transition-state theory on ωB97M-V//r2SCAN+rVV10 gives the reaction C2H3O2* + H2O → AcOH + OH* at a full inhibitor layer of acetic acid (bound by AcOH + OH* → C2H3O2* + H2O; 4.5 per nm²) on hydroxylated monoclinic ZrO2(-111), with 4.5 bridging OH per nm² (1.33 nm² cell, gas at 10 Pa) (remark: r2SCAN+rVV10 missed its lab check on layers' densities and losses) an Arrhenius activation energy for product desorption into the gas phase at 250 °C of 1.02 eV and a log10 of the first-order rate constant for desorption of the gaseous product in s⁻¹ at 250 °C of 8.8.
r2SCAN predicts that a hydrogen interstitial in palladium (space group Fm-3m) (most favorable site excluding ZPE, H with 4 Pd as nearest neighbors) (remark: run without spin, though r2SCAN would give the crystal moments; rough, from a coarse k-mesh) has an Ω_rel of 3.9 Å3.
ωB97M-V//ωB97X-D3(BJ) predicts that the gas-phase dissociation Rh(EtCp)(C2H4)2⁺ → Rh(C2H4)2 + EtCp⁺ (remark: not checked against measurements; a ground state's spin is unsure) has a D(0 K) of 4.64 eV.
LAK ΔSCF on r2SCAN geometries predicts that an O atom (neighbours Zn at 1.86 Å (which has 4 O), In at 2.06 Å (6 O), In at 2.09 Å (6 O)) in a-InGaZnO4 obtained at a quenching rate of 3 K ps⁻¹ (pristine structure from quench run 1) (remark: not checked against measurements; a learned potential made the glass) has a core-electron binding energy shift ΔCEBE of O 1s from the O mean in the defect-free film of -0.57 eV.
HSE06 gives a tin atom occupying an aluminum lattice site in aluminum nitride (μ_tot(q = +1) = 0 μB, μ_tot(q = 0) = 1 μB) (remark: one charge is never the lowest (negative U)) a ΔQ (+1/0) of 2.33 amu^½ Å and a maximum displacement of any atom between the q = +1 and q = 0 geometries of 0.18 Å.
ωB97M-V//r2SCAN+rVV10 with a CCSD(T) cluster correction gives the reaction Si3H8(g) + H* → Si2H5* + SiH4(g) (exchange with a surface group; the molecule's Si atom gives one of its own H atoms to the leaving group, and takes the surface's) at a surface Si atom at a step's edge on H-covered Si(001)-2×1 with unrebonded SB steps (lateral cell area of 4.73 nm²) (remark: not checked against measurements) a transition-state energy relative to the adsorbed state of 1.75 eV, an E_TS relative to separated reactants of 1.26 eV, a reverse reaction barrier relative to the adsorbed product state of 1.79 eV and an overall energy barrier including desorption (largest rise from any state to a later one) of 1.75 eV.
r2SCAN+rVV10 gives a full inhibitor layer of butylphosphonic acid (bound by BuPO3H2 + OH* → PC4H10O3* + H2O) on amorphous SiO2 surface with an OH density of 4.1 nm⁻² (lateral cell area 1.45 nm², 3.4 molecules per square nanometre) (remark: one patch of a glass that a learned potential made; the reference surface relaxed to a lower form; the slab has a lower form) a diameter of the largest hole left once the weakest-bound molecule is removed of 2.9 Å, a surface coverage θ from the molecules' van der Waals radii of 0.88, a diameter of the largest opening between the molecules of 2.2 Å and a mean height of the topmost atoms of the molecules above the surface of 6.0 Å.
DD-RSH-CAM predicts that substitutional germanium in diamond (carbon) (remark: this charge state isn't settled) has a Ge–C nearest-neighbour bond length for charge +1 of 1.76 Å, a distance of the Ge atom from the lattice site, charge +1 of 0.01 Å, a Ge–C nearest-neighbour bond length for charge 0 of 1.77 Å and a distance of the Ge atom from the lattice site, charge 0 of 0.00 Å.
r2SCAN on r2SCAN+rVV10 geometries gives the reaction Si-CH3 + H2S → Si-SH + CH4 of one molecule with one Si-CH3 bond in organosilicate glass (SiCOH) with two methyl groups to three Si (modelled as Si27C18O45H54) (at one 1.83 Å bond picked for a low transition state, with the attacked Si bonded to 3 O and 1 C, and the leaving C to 3 H and 1 Si at angles of 111°, 111° and 111° to the bond) (remark: not checked against measurements; the glass is a bond-switching model) an encounter complex energy relative to the infinitely separated molecule and glass of 0.08 eV.
DD-PBE0 on HSE06 geometries gives an oxygen–aluminum divacancy in theta-aluminum oxide (charge state 0, S = 1/2, at the Al site coordinated by 4 O (average distance 1.77 Å) and the O site coordinated by 3 Al (average distance 1.83 Å), approximately Cs symmetry) a net unpaired spin on all aluminum atoms combined of -0.01 electrons and a net unpaired spin on all oxygen atoms combined of 1.01 electrons.
r2SCAN ΔSCF on r2SCAN+rVV10 geometries gives an O atom (in C2H3O2; bonded to C, and to Hf of the surface) of reacted acetic acid (split into C2H3O2 (on Hf) and H (on O)) on hydroxylated (-111) surface of monoclinic HfO2 (2.3 terminal OH/nm², 2.3 bridging OH/nm², 2.3 H2O/nm²) (at a coverage of 0.76/nm²) (remark: its lab check passed, but had no case like this; other products may be lower) a BE(O 1s) relative to E_vac of the surface prior to adsorption (single-line experimental calibration) of 536.62 eV, an O 1s binding energy shift relative to the substrate peak of 1.89 eV, an initial-state contribution to the O 1s core-level shift relative to the substrate peak of 0.82 eV and a relaxation contribution to the O 1s chemical shift with respect to the substrate peak of 1.07 eV.
HSE06 predicts that C15 LaOs2 (space group Fd-3m) (r2SCAN structure) has an average Fermi velocity of 5.11 ×10⁵ m/s.